First-principles data

With PBEsol, we obtain for a (11-20)-oriented surface of delafossite AuAlO2 (#166) (8.7 Å film) an E_vac − E_VBM of 4.6 eV.
Calculations on the (11-20) surface of TaNbFe4Al2 (R-3m) (6.3 Å film) with optB88-vdW (remark: doubtful: it includes the strain energy of another functional's geometry) yield a specific surface energy of 2.9 J/m².
Calculations on Se substituting for S in ZnGeCS (I212121) (1 in 8) with PBEsol yield an energy of substitution of 0.5 eV.
Calculations on an ultrathin sheet of Zr2N2ClBr (#160) (1 layer) with r²SCAN (remark: doubtful) yield an E_vac − E_VBM of 6.9 eV.